DFT results

V_O with added N near the a-SiO₂/a-InGaZnO₄ interface (model 2), 1.7 angstroms inside the SiO₂ (amorphous) from interface 1 by TASK (remark: one site in one model; one charge is only metastable; includes a wider rearrangement of the stack; the same calculation in HSE06 missed its lab check) => transition level above valence band of amorphous InGaZnO4 (+3/+2) -1.18 eV
W on Ga's site near the interface of amorphous Al2O3 on amorphous InGaZnO4, 0.5 Å into the amorphous InGaZnO4 from interface 1 by HISS (remark: one site in one model; one charge is only metastable; the glass itself may hold the carrier; includes a wider rearrangement of the stack; the same calculation in HSE06 missed its lab check) => transition level above valence band of amorphous InGaZnO4 (+3/+2) 4.31 eV